Calculated properties

TaGeSi (#15) by optB88-vdW => formation energy per atom -0.2 eV per atom
Mg5SSe4 (#139), (001) biaxial strain, ε = -1.5% by DFT (PBEsol) => wavenumber of the lowest-lying optical phonon at the Brillouin zone centre (negative if imaginary) 64.37 1/cm, average electronic part of the relative permittivity 6.382, direction-averaged n(0) 2.526, double refraction (ne − no) 0.007
SrHg2Ga2 (#139) by DFT (PBEsol) => wavenumber of the lowest-lying optical phonon at the Brillouin zone centre (negative if imaginary) 26.99 1/cm
Fr4AuBr3 (Cmmm) by DFT (PBEsol) => hole effective mass (harmonic mean over directions) 1.206 mₑ, Hill shear modulus 5.20 GPa, isotropic Young's modulus in the Voigt–Reuss–Hill (VRH) scheme 13.58 GPa, VRH Poisson's ratio 0.307, isotropic aggregate VP 1.813 km/s
RbCrS2 (#160), (10-10) biaxial strain, ε = -2% by DFT-LDA => maximum atom-resolved spin moment 2.821 μB, elastic strain energy 7.162 meV atom⁻¹, average in-plane normal stress (+ tensile, − compressive) -2.926 GPa
HgCd4S2Te3 (#160) by r2SCAN meta-GGA => formation energy per atom -0.5 eV per atom
HfTiZn2 (#99), lattice fixed to that of HfTiAg2 by DFT (PBEsol) (remark: doubtful: differences from other cells or methods may come from unequal k-meshes, smearings or other settings; without LO-TO splitting) => top zone-centre optical mode 226 1/cm
RaSrMgMoO6 (#216), lattice fixed to that of BaSrMgMoO6 by r2SCAN+D3(BJ) (remark: without LO-TO splitting) => top zone-centre optical mode 817 1/cm
Zr2RuHg (#123), lattice fixed to that of Zr2RuZn by r2SCAN meta-GGA => D(E) averaged from about 0.2 eV below to about 0.2 eV above EF 0.676 states/eV per atom, Fermi-surface average of vF 3.789 10⁵ m/s
PbGeSi3 (#160) by mBEEF (remark: doubtful: it includes the strain energy of another functional's geometry) => formation energy per atom 0.3 eV per atom
cubic MnZrF6 by PBEsol+U => calculated band gap Eg 4.8 eV
ZrSn2O6 (P-31m) by OFR2 => volume 12 Å^3/atom